Calculated properties

| formula | method | remark | result |
|---|---|---|---|
| Sc$_5$Si$_3$(0001) (P6$_3$/mcm)/indium monoselenide (0001) (P6$_3$/mmc) | r²SCAN+rVV10 with HSE06 band edges | this method failed a lab check: a barrier's change between two metals on one substrate | barrier height Φ$_{Bn}$ 0.61 eV; barrier height Φ$_{Bp}$ 0.51 eV |
| Hf-terminated strontium hafnate (010) with a palladium(001) overlayer | r²SCAN+rVV10 with HSE06 band edges | - | barrier height Φ$_{Bn}$ 3.13 eV |